First-principles data

Ga4AlAs5 in I-4m2, Te substituting for As (site 1 of 3), 1 in 15 | r2SCAN+SOC (remark: doubtful: it includes the strain energy of another functional's geometry) | substitution energy: 1.48 eV
Hf2PtS3Se3, Bi substituting for Se (site 1 of 3) in a sheet, 1 in 9 | LDA (remark: doubtful: it includes the strain energy of another functional's geometry) | substitution energy: 1.75 eV
Pd$_{3}$Sc$_{3}$Mg$_{2}$ in P6$_{3}$/mcm, hexagonal, Sc-site Ti, 1 in every 12 substituted | HSE06 | substitution energy: 1.00 eV
Rb$_{2}$K$_{4}$SbBi in P$\bar{6}$m2, hexagonal, Rb-site Cs (next to 3 Bi and 6 K), 1 in every 6 substituted | mBEEF (remark: doubtful: it includes the strain energy of another functional's geometry) | substitution energy: 0.13 eV
Al$_{4}$Ga$_{3}$CuBa$_{2}$ in C222, orthorhombic, Ga-site Pb (5-fold site), 1 in every 9 substituted | PBEsol | substitution energy: 0.58 eV
Mo$_{3}$Zn$_{2}$O$_{8}$ in P6$_{3}$mc, hexagonal, Zn-site Pb (6-fold site), 1 in every 4 substituted | HSE06 (remark: doubtful: this method may have relaxed the cell to another structure than the given one) | substitution energy: 0.92 eV
Pd$_{3}$MgO$_{6}$ in Cmmm, orthorhombic, Mg-site Na, 1 in every 4 substituted | r²SCAN | substitution energy: 3.43 eV
BaAs$_{2}$ in Pc, monoclinic, As-site Pb (site 4 of 6), 1 in every 24 substituted | PBEsol (remark: doubtful) | substitution energy: 1.01 eV
Ru$_{3}$Ti$_{2}$Sc in P4/mmm, tetragonal, Ru-site Pt (next to 6 Ru and 8 Ti), 1 in every 12 substituted | PBEsol | substitution energy: -0.70 eV
BiPt$_{6}$Mg in P4/mmm, tetragonal, Pt-site Co (next to 4 Mg and 8 Pt), 1 in every 24 substituted | MACE-MPA-0 (machine-learned potential) | substitution energy: 0.67 eV
FrNa2AsS4 in I-42m, P substituting for S, 1 in 16 | r2SCAN+D3(BJ)-ATM (remark: doubtful: it includes the strain energy of another functional's geometry) | substitution energy: 2.48 eV
1T-TiSe2 in P-3m1, Au substituting for Ti, 1 in 9 | vdW-DF3-opt1 (remark: doubtful: it includes the strain energy of another functional's geometry) | substitution energy: 4.40 eV